Simulation summary

formula & system & theory & remark & closest-approach distance at 1 eV [Å] & closest-approach distance at 3 eV [Å] & closest-approach distance at 10 eV [Å] & closest-approach distance at 30 eV [Å] & closest-approach distance at 100 eV [Å] & closest-approach distance at 300 eV [Å] \\
\hline
isolated system of one neutral cobalt atom and one neutral technetium atom & lowest electronic state found, head-on collision, by centre-of-mass energy & scalar-relativistic LDA & not checked against measurements & 1.514 & 1.464 & 1.353 & 1.203 & 0.997 & 0.797 \\